Sn5PbO8 (space group P-1) | r²SCAN+rVV10 | average distance between Pb and its 3 nearest neighbours: 2.170 angstrom